Simulation summary

Task: estimate the PBEsol result for rutile SnO2 (space group P42/mnm) (-3.6% biaxial strain in the (100) plane).
Answer: strain-induced change in total energy 25.93 meV/atom and average in-plane stress (tensile positive) -9.260 GPa

Task: estimate the PBEsol+D3(BJ) result for Zn₃BeTe₄ (space group #215) (+0.75% biaxial strain in the (111) plane).
Answer: strain-induced change in total energy 1.082 meV/atom and average in-plane stress (tensile positive) 0.889 GPa

Q: What does TM give for ordered Mg₀.₅Zn₀.₅Te (space group #115) (+2.4% uniaxial strain along [001])?
A: The strain-induced change in total energy is 1.897 meV/atom and the uniaxial stress (tension positive) is 0.875 GPa.

Task: estimate the PBEsol+D3 result for AlTe (space group R-3m) (+1.5% biaxial strain in the (0001) plane, other dimensions held).
Answer: strain-induced change in total energy 3.263 meV/atom and average in-plane stress (tensile positive) 1.265 GPa

Q: What does PBEsol give for VAlO₄ (space group #216) (-2% biaxial strain in the (001) plane)?
A: The strain-induced change in total energy is 3.930 meV/atom and the average in-plane stress (tensile positive) is -1.431 GPa.

Task: estimate the PET-OMat-S (machine-learned potential) result for GaInPSb (space group #156) (-3% biaxial strain in the (0001) plane).
Answer: strain-induced change in total energy 11.19 meV/atom and average in-plane stress (tensile positive) -2.135 GPa

Q: What does PBEsol give for KBa2BiO5 (space group Immm) (-2% biaxial strain in the (010) plane)?
A: The strain-induced change in total energy is 8.150 meV/atom and the average in-plane stress (tensile positive) is -3.584 GPa.

Task: estimate the MS0 result for ThO₂ (space group #225) (-1.5% uniaxial strain along [111]).
Answer: strain-induced change in total energy 2.241 meV/atom and uniaxial stress (tension positive) -3.170 GPa